Computed values

HSE06 with spin–orbit coupling run on ruthenium silicide (RuSi2) (space group Cmce, #64) finished: intrinsic charge-carrier density (n_i, 600 K) = 4.1e+14 cm^-3, intrinsic charge-carrier density (n_i, 900 K) = 5e+16 cm^-3
r2SCAN+rVV10 run on ordered MoSe1.5S0.5 (space group P-6m2, #187), 600 K finished: phonon thermal conductivity = 20 W/(m K), isotope-pure lattice thermal conductivity (LTC) = 21 W/(m K), phonon thermal conductivity κ_ph in grains of size 100 nm = 11 W/(m K), lattice component of thermal diffusivity = 9.9 mm²/s, volumetric heat capacity at constant volume = 2.02 MJ/(m³ K), anharmonic linewidth/frequency (heat-capacity-weighted, %) = 0.60
r²SCAN run on Ca2Pb (space group Pnma) finished: ε_inf = 15.9, ionic dielectric constant ε_ion = 9.73, refractive index n = 3.98, optical birefringence = 0.349, reflectance in the transparent region below the gap = 0.358, electronic polarisability = 19.4 Å³ per formula unit
r2SCAN+rVV10 run on mercury beryllium selenide (Hg3BeSe4) (space group I-42m, #121) (remark: without LO-TO splitting) finished: top zone-centre optical mode = 453 1/cm
r²SCAN run on Ca3ZnON2 (space group P4/mmm), at 600 K finished: 50% thermal conductivity accumulation frequency at 100 nm grain size = 111 1/cm, 90% thermal conductivity accumulation frequency at 100 nm grain size = 336 1/cm
r2SCAN+U run on chromium(III) fluoride (space group R-3c, #167) finished: percentage lattice strain Δa/a at 1% volume dilatation = 0.51, Δc/c (%) per 1% ΔV/V = -0.03
r²SCAN run on magnesium indium tantalum oxide (Mg2InTaO6) (space group R3, #146) finished: Mg phonon band center = 325 1/cm, In phonon band center = 175 1/cm, Ta phonon band center = 179 1/cm, O phonon band center = 452 1/cm
r²SCAN run on RuSbAs (space group Pmn21, #31) finished: averaged Ru self-IFC = 246 N/m, averaged Sb self-IFC = 193 N/m, averaged As self-IFC = 189 N/m
HSE06 with spin–orbit coupling run on La2OS2 (space group P21/c, #14), electrons finished: thermoelectric power (TEP) at 300 K with doping of 1e+18 per cubic centimetre = -641 μV/K, thermoelectric power (TEP) at 300 K with doping of 1e+19 per cubic centimetre = -444 μV/K, thermoelectric power (TEP) at 300 K with doping of 1e+20 per cubic centimetre = -253 μV/K, thermoelectric power (TEP) at 300 K with doping of 1e+21 per cubic centimetre = -94 μV/K
r²SCAN run on vanadium dioxyfluoride (space group Cc, #9) finished: ε_inf = 4.88, ionic dielectric constant ε_ion = 24.0, refractive index n = 2.21, optical birefringence = 0.533, reflectance in the transparent region below the gap = 0.142, electronic polarisability = 6.56 Å³ per formula unit
r2SCAN+rVV10 run on cesium lithium plutonium selenide (CsLiPuSe3) (space group Cmcm, #63) finished: minimum Li–Se interatomic distance = 2.52 Å, minimum Pu–Se interatomic distance = 2.83 Å, minimum Cs–Se interatomic distance = 3.61 Å
r2SCAN with spin–orbit coupling run on Sr2ZnSbP (space group Cmc21, #36) (remark: The undoped crystal's own electrons and holes change the coefficient by 10 μV/K or more up to 10¹⁸ per cm³ at 600 K and up to 10¹⁹ at 900 K, and the second set's often at heavier doping and lower temperature too. Those values hang on the gap, and on giving electrons and holes the same relaxation time. r2SCAN usually makes a gap too narrow. HSE06 gives these bands a gap of 0.62 eV) finished: intrinsic Seebeck coefficient along the a axis at 300 K = 401 μV/K, intrinsic Seebeck coefficient along the a axis at 600 K = 225 μV/K, intrinsic Seebeck coefficient along the a axis at 900 K = 169 μV/K, thermopower S (undoped, b direction, 300 K) = 534 μV/K, thermopower S (undoped, b direction, 600 K) = 358 μV/K, thermopower S (undoped, b direction, 900 K) = 292 μV/K